First-principles data

The reaction ethanedithiol → C2H5S2* + H* (by S-H scission; ethanedithiol = 1,2-ethanedithiol) on a-Al2O3 (7.2 OH/nm²) (in-plane cell area 1.11 nm²) was studied in rev-vdW-DF2//r²SCAN+rVV10 (remark: not checked against measurements; one patch of a glass that a learned potential made; the slab has a lower form), where its adsorbed-product state energy with respect to the isolated reactants equals -0.79 eV.
Within HSE06 + one-dimensional multiphonon theory, the Hf_Si-H_i associate in quartz (silicon dioxide) (No. 154) (spin magnetic moments of 0 and 1 μB in charge states +1 and 0, respectively) (remark: one charge is never the lowest (negative U); from an extrapolated curve; near or past the s-wave limit, so it only shows fast capture; depends on where the coupling is taken; such values missed their lab check badly, and real capture can be far faster) is found to have a direct multiphonon electron capture cross-section at 300 K, charge state +1 of 8.5e-13 cm², a direct multiphonon electron capture cross-section at 150 K, charge state +1 of 1.3e-12 cm², a direct multiphonon electron capture cross-section at 450 K, charge state +1 of 7.3e-13 cm², a direct multiphonon electron capture coefficient at 300 K for the defect in charge state +1 of 1.4e-05 cm³/s and a local Arrhenius activation energy of the electron-capture cross-section σn at about 300 K, trap charge +1 before capture of -0.01 eV.
one Ru atom on suspended single-layer 1H-TaS2 containing one Ta vacancy (as adsorbed, periodic sheet model with 47 atoms) was studied in rev-vdW-DF2, where its work function on the adatom side of the sheet equals 6.05 eV.
A Zn atom (bonded to 4 O; 3.45 Å from the defect) at an O vacancy holding one H (charge +1; as H on metal; the missing O was bonded to 2 In, 1 Ga and 1 Zn; nearest metals Ga at 1.9 Å, Zn at 2.5 Å, In at 2.7 Å, In at 3.1 Å and In at 3.6 Å) in amorphous indium gallium zinc oxide with an atomic ratio of In:Ga:Zn = 3:2:1 was studied in r²SCAN (remark: such values missed their lab check; a learned potential made the glass), where its ⁶⁷Zn NMR quadrupolar coupling parameter C_Q equals 33.7 MHz and its asymmetry parameter η of the electric field gradient tensor equals 0.36.
Within r²SCAN, an O atom (bonded to 2 In and 1 Ga; 3.69 Å from the defect) at interstitial H (charge -1; as H on metal; nearest metals Ga at 1.5 Å, Ga at 2.2 Å, Ga at 2.8 Å, Ga at 3.1 Å and Ga at 3.7 Å) in amorphous In-Ga oxide (In:Ga = 1:2) (remark: not checked against measurements; a learned potential made the glass; usually not the lowest form at this charge; includes a lasting rearrangement of the glass; without the cell's charged background, about 0.2 eV higher per unit of positive charge; with the core hole its sign may differ) is found to have an O 1s binding energy shift without final-state effects, relative to the O average in the defect-free film of -0.74 eV and an initial-state contribution to the O 1s binding energy shift, referenced to the same atom with no defect present of -0.15 eV.
An O atom (neighbours Ga at 1.86 Å (which has 4 O), In at 2.12 Å (3 O), In at 2.17 Å (6 O); 3.28 Å from the defect) at an O vacancy (charge +1; the missing O was bonded to 1 In and 2 Ga; nearest metals In at 1.6 Å, Ga at 2.6 Å, Ga at 3.1 Å, Zn at 3.3 Å and Ga at 3.4 Å) in amorphous indium gallium zinc oxide with an atomic ratio of In:Ga:Zn = 1:4:1 was studied in HSE06 on r²SCAN geometries (remark: a learned potential made the glass; this form is never the stable one in HSE06), where its local s spin magnetization inside the PAW sphere equals 0.007 electrons and its on-site p spin magnetisation within the PAW radius equals 0.047 electrons.
Within scalar-relativistic LDA, the Li + Ti system (two neutral atoms in free space) (head-on approach along the lowest potential curve found, at the stated c.m. energy) (remark: not checked against measurements) is found to have a minimum approach distance at an energy of 1000 eV of 0.253 Å and a minimum approach distance at an energy of 3000 eV of 0.1384 Å.
Within rev-vdW-DF2, SiCl2SiCl3 adsorbed on Si-terminated IrSi(011) (axes b < a < c) (remark: this method missed its lab check; some starts fell apart, so it may be short-lived) is found to have an E_f [HCl(g)/SiH4(g)/H2(g) reference] of -5.79 eV.
Within r²SCAN+rVV10, one Xe atom in amorphous organosilicate dielectric (SiCOH) containing one -CH3 group per silicon atom (simulated as Si22C22O33H66) (remark: not checked against measurements; the glass is a bond-switching model; in some cells what the saddle joins is unconfirmed, or the barrier is only a lower bound for its path, or one of the path's saddles is unconfirmed, so the barrier may be too low, or a lower path may be missing, or the top is approximate, as no saddle converged) is found to have an activation energy for permeation, from the gas phase to the top of the easiest path through the glass (median of 5 cells) of 0.44 eV, an E_top − E_gas for permeation, ZPE included (highest point of the easiest path through the glass above the free-gas level, 5-cell median) of 0.45 eV, an activation energy for diffusion, from the most stable site to the top of the easiest path through the glass (median of 5 cells) of 0.60 eV and a diffusion barrier including zero-point energy, from the lowest-energy site to the top of the easiest path through the glass (median over 5 cells) of 0.60 eV.
Within PBE0-D3(BJ)//ωB97X-D3(BJ), the gas-phase dissociative electron attachment e⁻ + AsMe → As + CH3⁻ (remark: not checked against measurements) is found to have a 0 K thermochemical threshold energy of 2.49 eV.
Within CCSD(T)//ωB97X-D3(BJ), the dissociation of HfHCl3 into HfCl3 and H in the gas phase (remark: not checked against measurements) is found to have a bond cleavage energy at 0 K of 3.25 eV.
Within transition-state theory on ωB97M(2)//PBE0-D3(BJ), the gas-phase reaction Rh(iPr-amd)3 + H2 → RhH(iPr-amd)2 + HiPr-amd (iPr-amd: N,N'-diisopropylacetamidinato) (remark: not checked against measurements; oxidative addition wasn't searched) is found to have a log10 of the rate per molecule in s⁻¹ at a co-reactant partial pressure of 100 Pa and 200 °C of -10.7, a log10 of the rate per molecule in s⁻¹ at a co-reactant partial pressure of 100 Pa and 300 °C of -8.0 and a log10 of the rate per molecule in s⁻¹ at a co-reactant partial pressure of 100 Pa and 400 °C of -6.2.
Within r²SCAN+rVV10//rev-vdW-DF2, C2H4* → 2 CH2* on Al-terminated Al3Ti(110) (remark: the same calculation in rev-vdW-DF2 missed its lab check) is found to have an energy barrier for the surface reaction from the adsorbed initial state of 1.25 eV and an apparent activation energy relative to the gas-phase reactant of 0.73 eV.
The reaction Si2Cl6(g) → Si2Cl5* + Cl* (dissociative adsorption) at two bonded surface atoms (bare Si and bare Si) on H-terminated Si(110) (except at the reaction site) (A_cell = 1.25 nm²) was studied in transition-state theory on HSE06-D3(BJ)//r²SCAN+rVV10 with a ωB97M-V cluster correction (remark: r2SCAN+rVV10 missed its lab check on barriers), where its lg(k/s⁻¹) for passage over the barrier from the adsorbed state at 800 °C equals 10.3 and its lg(k/s⁻¹) for passage over the barrier from the adsorbed state at 1000 °C equals 10.6.
Within r²SCAN+rVV10, NH2 adsorbed on β-Si3N4(0001) with 6.0 NH2 and 6.0 NH per nm² (molecular adsorbate, areal density 0.67 nm⁻²) is found to have a total Bader charge summed over the adsorbate atoms, net of nuclear charge of -0.07 e, a vacuum energy level shift on adsorption of 0.08 eV and an adsorbate magnetic moment, Hirshfeld spin analysis, magnitude of 0.89 Bohr magnetons.
Within PBEsol ΔSCF on r²SCAN+rVV10 geometries, a surface O atom (bonded to 2 Ga, and to Al of the adsorbate; 0.4 Å below the adsorbate-free surface's top heavy atom) beside intact adsorbed AlMe2(OiPr) on bare a-InGaZnO4 (coverage 0.86 × 10¹⁴ cm⁻²) (remark: its lab check passed, but had no case like this; one small patch, and a learned potential made the glass) is found to have a BE(O 1s) relative to E_vac of the surface prior to adsorption (single-line experimental calibration) of 537.20 eV and an O 1s CLS relative to the substrate component of 1.11 eV.
An O atom (bonded to 1 N at 1.34 Å, 1 Al at 1.94 Å and 1 In at 2.22 Å; bonded to the added N; 1.8 Å into the amorphous Al2O3 from the interface) at an O vacancy with added N (charge +2; spin moment 1 μB; 2.5 Å into the amorphous Al2O3 from the interface) in a stack of amorphous Al2O3 film on amorphous InGaZnO4 was studied in HSE06 (remark: one small model of the interface; includes a wider rearrangement of the stack; atoms move off their sites), where its ground-state intrinsic atomic orbital charge q_IAO of O equals -0.37 e.
The V_Al-V_N associate in aluminum nitride (AlN) (lowest-energy structure taken separately for each charge) was studied in DD-r²SCAN (remark: not checked against measurements), where its V_rel (q = 0) equals 8.0 Å^3, its dE_f/dε for biaxial strain in the (001) plane, tension positive, q = 0 equals -228 meV/%, its strain derivative of the defect formation energy for uniaxial stress along [100] (tensile strain positive), charge state 0, minimum over defect orientations equals -100 meV/% and its rate of change of the formation energy with uniaxial-stress tensile strain along [100], q = 0, highest value over orientations equals -72 meV/%.
Within rev-vdW-DF2, TiI4 adsorbed on Si-terminated C54 TiSi2(111) with 8.8 × 10¹⁴ atoms/cm² of predeposited Si (slab cell with a surface area of 1.36 nm²) (remark: this method missed its lab check on clean surfaces) is found to have an adsorbate binding energy (negative = attractive) of -0.93 eV.
the Ga + Cs system (two neutral atoms in free space) (energetically most favorable electronic state identified) was studied in scalar-relativistic r²SCAN, where its energy gap between the two lowest electronic configurations found at 0.8 Å equals 0.91 eV, its energy gap between the two lowest electronic configurations found at 2.2 Å equals 0.99 eV, its energy gap between the two lowest electronic configurations found at 2.4 Å equals 0.97 eV, its energy gap between the two lowest electronic configurations found at 2.6 Å equals 0.78 eV and its energy gap between the two lowest electronic configurations found at 2.8 Å equals 0.44 eV.
Within PBEsol, diffusion of the interstitial H along the Σ5 (210)[001] symmetric tilt grain boundary in L12 Al3Sc (remark: not checked against measurements) is found to have a migration barrier Em, [001] direction of 0.43 eV, a migration barrier Em, [1-20] direction of 0.54 eV, a migration barrier along the easiest direction, referenced to bulk of 0.23 eV and a migration barrier in the easiest direction minus the bulk's, plus the segregation energy of -0.22 eV.
Within r²SCAN, an O atom (bonded to 1 In, 1 Ga and 2 Zn; 3.88 Å from the defect) at an O vacancy (charge +2; the missing O was bonded to 2 Ga and 1 Zn; nearest metals Ga at 1.7 Å, Zn at 1.9 Å, Ga at 1.9 Å, Zn at 3.3 Å and In at 3.3 Å) in amorphous indium gallium zinc oxide with an atomic ratio of In:Ga:Zn = 1:1:2 (remark: such values missed their lab check; a learned potential made the glass; the structure isn't a minimum in HSE06; includes a lasting rearrangement of the glass) is found to have a C_Q(¹⁷O) of 2.88 MHz and an asymmetry parameter η of the electric field gradient tensor of 0.26.
The reaction CH3S* → CH3* + S* at a full inhibitor layer of methanethiol (bound by MeSH → CH3S* + ½ H2; 7.8 per nm²) on bare Mo(110) surface (in-plane cell area 1.54 nm²) was studied in optB88-vdW//r²SCAN+rVV10 (remark: r2SCAN+rVV10 missed its lab check on layers' densities and losses; the products may lie far above their lowest places), where its energy change of reaction, with the products still adsorbed equals -0.18 eV.
The reaction Hf(NMe2)4 → C8H23HfN4* + H* (by C-H scission; Hf(NMe2)4 = tetrakis(dimethylamido)hafnium) on bare Pt(111) surface (in-plane cell area 1.07 nm²) was studied in RPBE//r²SCAN+rVV10 (remark: r2SCAN+rVV10 missed its lab check on barriers; its electronic state is in doubt), where its activation energy Ea referenced to the adsorbed state equals 0.79 eV and its energy of the transition state with respect to the separated reactants equals 0.59 eV.
The reaction Hf(NO3)4 → HfN4O12* (with its ring open) at a full inhibitor layer of aniline (bound by aniline → C6H6N* + ½ H2; 1.9 per nm²) on bare Ru(0001) surface (in-plane cell area 1.57 nm², pressure of the gas 10 Pa) was studied in transition-state theory on rev-vdW-DF2//r²SCAN+rVV10 (remark: not checked against measurements; from a constrained structure, not a true saddle; with estimated vibrations), where its Arrhenius activation energy referenced to the adsorbed state at 250 °C equals 0.03 eV, its log10 of the rate constant from the adsorbed state in s⁻¹ at 250 °C equals 12.9, its log10 of the rate constant of the reverse reaction in s⁻¹ at 250 °C equals -0.4 and its lg of the reactive collision probability at the surface at 250 °C equals 0.0.
Within ωB97M-V//ωB97X-D3(BJ), the gas-phase dissociative electron attachment e⁻ + C2H2 → CH⁻ + CH (parent molecule: acetylene) (remark: not checked against measurements) is found to have a 0 K thermochemical threshold energy of 8.58 eV.
the gas-phase dissociative ionization e⁻ + MePO3H2 → PO(OH)2 + CH3⁺ + 2 e⁻ (parent molecule: methylphosphonic acid) was studied in CCSD(T)//ωB97X-D3(BJ) (remark: not checked against measurements), where its 0 K thermochemical threshold energy equals 13.79 eV.
Within r²SCAN, an extra Sn atom in organosilicate glass (SiCOH) with two methyl groups to three Si (charge 0, mean over cells' lowest sites) (remark: the glass is a bond-switching model) is found to have a Bader partial charge of tin of 1.07 e and a total spin moment M_tot of 0 Bohr magnetons.
The ligand transfer F* + Hhfac → hfac* + HF, which hands hfac to a top Ga atom (originally bonded to 3 F and 2 O) on F-terminated β-Ga2O3(010) (11.6 F/nm²) (1.37 nm² slab cell) was studied in transition-state theory on ωB97M-V//r²SCAN+rVV10 (remark: r2SCAN+rVV10 missed its lab check on barriers; a lower path may exist; the products lie above the transition state; the surface is metastable, as it has a lower form), where its lg(k/s⁻¹) at 150 °C, reactant already adsorbed equals 4.4, its lg(k/s⁻¹) at 250 °C, reactant already adsorbed equals 5.9 and its lg(k/s⁻¹) at 350 °C, reactant already adsorbed equals 7.0.
Within HSE06+rVV10 on r²SCAN+rVV10 geometries, one Ir atom on free-standing monolayer 1T-HfS2 with one S vacancy in the upper face (remark: not checked against measurements) is found to have an Eb(top→bottom) through the sheet, referenced to the landing site of 1.72 eV and a crossing barrier from the lower face to the upper face, with the landed adatom as initial state of 1.69 eV.
Within r²SCAN+rVV10, wurtzite-type Al0.67Sc0.33N containing 4.17 at.% substitutional arsenic on an anion basis (σ = 0, single SQS configuration, Al32Sc16N46As2) (remark: not checked against measurements) is found to have a cell length a of 3.288 Å and a unit-cell parameter c of 5.078 Å.
Within RPBE//PBE0-D3(BJ), the gas-phase reaction CH3C(CH2)NC(CH3)NC(CH3)CH3 → CH3C(CH2)NCNC(CH3)CH3 + CH3 (remark: not checked against measurements) is found to have a ΔH_rxn at 298 K of 267.9 kJ mol⁻¹.